{"compound": "a-SiO2 with a surface OH coverage of 4.1 per nm²", "system": "MoOCl4 adsorbed on a full inhibitor layer of bis(dimethylamino)dimethylsilane (bound by SiMe2(NMe2)2 + H* → SiC4H12N* + C2H7N; 2.1 per nm²), less one molecule per cell,, surface cell area 1.45 nm², p = 10 Pa", "method": "transition-state theory on rev-vdW-DF2//r2SCAN+rVV10", "remark": "not checked against measurements; one patch of a glass that a learned potential made; the adsorbed precursor is ionized, so this holds only at about one per cell; the reference layer relaxed to a lower form; the slab has a lower form; with estimated vibrations", "log10 θ_mol,eq (fractional, non-reactive) at 400 °C": -8.8}
{"compound": "bare Ru(0001)", "system": "bis(ethylcyclopentadienyl)ruthenium adsorbed on a full inhibitor layer of butanal (bound by butanal → C4H7O* + ½ H2; 3.8 per nm²), less one molecule per cell,, 1.57 nm² cell, gas at 10 Pa", "method": "transition-state theory on r2SCAN+rVV10", "remark": "not checked against measurements; the inhibitors move aside, over an unknown barrier; with estimated vibrations", "log10 θ_mol,eq (fractional, non-reactive) at 250 °C": -6.0}
{"compound": "amorphous Si3N4 film surface with NH2 and NH site densities of 4.3 and 4.3 nm⁻², respectively", "system": "tetrakis(ethylmethylamido)hafnium adsorbed, surface cell area 2.33 nm², p = 10 Pa", "method": "transition-state theory on ωB97M-V//r2SCAN+rVV10", "remark": "not checked against measurements; one patch of a glass that a learned potential made; the slab has a lower form", "log10 θ_mol,eq (fractional, non-reactive) at 250 °C": -5.1}
{"compound": "pristine TiN(100)", "system": "tetrakis(dimethylamido)zirconium adsorbed on a full inhibitor layer of butanethiol (bound by BuSH → C4H9S* + ½ H2; 5.6 per nm²), surface cell area 1.78 nm², p = 10 Pa", "method": "transition-state theory on r2SCAN+rVV10", "remark": "not checked against measurements; the reference layer relaxed to a lower form; with estimated vibrations", "log10 θ_mol,eq (fractional, non-reactive) at 250 °C": -10.5}
{"compound": "bare molybdenum(110)", "system": "MoCl5 adsorbed on a full inhibitor layer of 1-hexyne (bound by BuCCH → C6H9* + ½ H2; 5.9 per nm²), less one molecule per cell,, surface cell area 1.54 nm², p = 10 Pa", "method": "transition-state theory on rev-vdW-DF2//r2SCAN+rVV10", "remark": "not checked against measurements; it binds more strongly between the inhibitors; the adsorbed precursor is ionized, so this holds only at about one per cell; with estimated vibrations", "log10 θ_mol,eq (fractional, non-reactive) at 400 °C": -5.9}
{"compound": "amorphous HfO2 with 6.7 OH per nm²", "system": "(cyclopentadienyl)tris(dimethylamido)hafnium adsorbed on a full inhibitor layer of 2,2,6,6-tetramethyl-3,5-heptanedione (enol) (bound by Hthd + OH* → C11H19O2* + H2O; 1.7 per nm²), 1.19 nm² cell, gas at 10 Pa", "method": "transition-state theory on rev-vdW-DF2//r2SCAN+rVV10", "remark": "not checked against measurements; one patch of a glass that a learned potential made; with estimated vibrations", "log10 θ_mol,eq (fractional, non-reactive) at 250 °C": -9.6}
{"compound": "amorphous Al2O3 with 7.2 OH per nm²", "system": "Mo(CO)6 adsorbed on a full inhibitor layer of bis(dimethylamino)dimethylsilane (bound by SiMe2(NMe2)2 + H* → SiC4H12N* + C2H7N; 1.8 per nm²), less one molecule per cell,, 1.11 nm² cell, gas at 10 Pa", "method": "transition-state theory on rev-vdW-DF2//r2SCAN+rVV10", "remark": "not checked against measurements; one patch of a glass that a learned potential made; the slab has a lower form; with estimated vibrations", "log10 θ_mol,eq (fractional, non-reactive) at 250 °C": -7.2}
{"compound": "bare tungsten(110)", "system": "H2O adsorbed on a full inhibitor layer of ethanol (bound by EtOH → C2H5O* + ½ H2; 6.7 per nm²), surface cell area 1.48 nm², p = 10 Pa", "method": "transition-state theory on r2SCAN+rVV10", "remark": "this method missed its lab check on layers' densities and losses; includes a rearrangement of the surface", "log10 θ_mol,eq (fractional, non-reactive) at 250 °C": -7.6}
{"compound": "bare copper(111)", "system": "H2O adsorbed on a full inhibitor layer of aniline (bound by aniline → C6H6N* + ½ H2; 5.4 per nm²), surface cell area 1.48 nm², p = 10 Pa", "method": "transition-state theory on r2SCAN+rVV10", "remark": "this method missed its lab check on layers' densities and losses; the reference surface relaxed to a lower form", "log10 θ_mol,eq (fractional, non-reactive) at 250 °C": -10.7}
{"compound": "hydroxylated m-ZrO2(-111) with 4.5 × 10¹⁴ bridging OH/cm²", "system": "MoO2Cl2 adsorbed on a full inhibitor layer of (dimethylamino)trimethylsilane (bound by SiMe3(NMe2) + H* → SiC3H9* + C2H7N; 3.0 per nm²), less one molecule per cell,, surface cell area 1.33 nm², p = 10 Pa", "method": "transition-state theory on r2SCAN+rVV10", "remark": "not checked against measurements; with estimated vibrations", "log10 θ_mol,eq (fractional, non-reactive) at 400 °C": -0.6}